{"compound": "In3Te2", "space_group": "#166", "system": "P = 1 GPa", "method": "r²SCAN", "volume [Å³ per atom]": 30.1}
{"compound": "La3Au2Si4", "space_group": "C2/m", "method": "HSE06", "volume [Å³ per atom]": 22.7}
{"compound": "Cs2MgI4", "space_group": "#11", "method": "PBEsol", "volume [Å³ per atom]": 47.3}
{"compound": "BaYCo4P4", "space_group": "#123", "system": "P = 3 GPa", "method": "HSE06", "volume [Å³ per atom]": 14.8}
{"compound": "FeAuSb4", "space_group": "P2/m", "system": "-1.5% biaxial strain in the (001) plane", "method": "PBEsol", "volume [Å³ per atom]": 21.9}
{"compound": "Li2SnGeS4", "space_group": "#8", "system": "under biaxial strain of -0.5% in the (100) plane", "method": "LAK", "volume [Å³ per atom]": 22.4}
{"compound": "TiTeSe2", "space_group": "#6", "system": "uniaxial strain ε = +3.6% along [100]", "method": "rev-vdW-DF2", "volume [Å³ per atom]": 23.6}
{"compound": "MoRu2", "space_group": "C2/m", "system": "+3% uniaxial strain along [100]", "method": "r²SCAN", "volume [Å³ per atom]": 14.4}
{"compound": "Ga3BN3P", "space_group": "#8", "method": "PBEsol", "volume [Å³ per atom]": 11.7}
{"compound": "La2GeBr2", "space_group": "#164", "method": "LDA", "volume [Å³ per atom]": 31.1}
{"compound": "Sc2SnN", "space_group": "#194", "method": "r²SCAN", "volume [Å³ per atom]": 16.9}
{"compound": "Ni2InSn3", "space_group": "#132", "method": "r²SCAN", "volume [Å³ per atom]": 19.8}
{"compound": "GaSbSe2Te", "space_group": "P3m1", "method": "r²SCAN+rVV10", "volume [Å³ per atom]": 26.1}
{"compound": "LaLuCu2O6", "space_group": "#155", "method": "BEEF-vdW", "volume [Å³ per atom]": 11.6}
{"compound": "Cd3HgS3Se", "space_group": "#38", "method": "r²SCAN", "volume [Å³ per atom]": 26.5}
{"compound": "Sn5SSe3Te", "space_group": "#160", "method": "CHGNet 0.3.0 (machine-learned potential)", "volume [Å³ per atom]": 28.2}
{"compound": "V3Ir2", "space_group": "#123", "method": "SOGGA11", "volume [Å³ per atom]": 14.2}
{"compound": "Pt5CuP", "space_group": "P4/mmm", "system": "-1.5% biaxial strain in the (001) plane", "method": "PBEsol", "volume [Å³ per atom]": 14.4}
{"compound": "VAu", "space_group": "#123", "method": "PET-OMat-S (machine-learned potential)", "volume [Å³ per atom]": 15.7}
{"compound": "Mg2TiO4", "space_group": "#74", "system": "under biaxial strain of -2.4% in the (010) plane", "method": "PBEsol", "volume [Å³ per atom]": 10.4}
{"compound": "In2Al4N5P", "space_group": "#156", "method": "MACE-MPA-0 (machine-learned potential)", "volume [Å³ per atom]": 13.6}
{"compound": "NbMnNiAl", "space_group": "F-43m", "method": "MACE-MPA-0 (machine-learned potential)", "volume [Å³ per atom]": 13.5}
{"compound": "PS3F", "space_group": "#7", "system": "under biaxial strain of +1.2% in the (100) plane", "method": "rev-vdW-DF2", "volume [Å³ per atom]": 22.9}
{"compound": "Y4Te3S4", "space_group": "#12", "method": "PET-OMat-S (machine-learned potential)", "volume [Å³ per atom]": 28.0}